First-principles data

Calculations on a Zn atom (bonded to 5 O; 3.02 Å from the defect) at an O vacancy holding one H (charge +1; as H on metal; the missing O was bonded to 3 In and 1 Zn; nearest metals Zn at 1.8 Å, In at 2.2 Å, In at 2.3 Å, In at 2.5 Å and Zn at 3.0 Å) in amorphous InGaZnO4 with HSE06 on r2SCAN geometries (remark: such values missed their lab check; a learned potential made the glass) yield a ⁶⁷Zn NQCC (C_Q) of 17.7 MHz.